Simulation summary

4H-silicon carbide, pair made of a sulfur dopant on a carbon site and interstitial nitrogen, 4H polytype, charge -1, Cs symmetry
functional: r²SCAN
average distance between the defect N atom and 4 neighboring Si atoms: 1.774 Å
total spin magnetic moment: 0 Bohr magnetons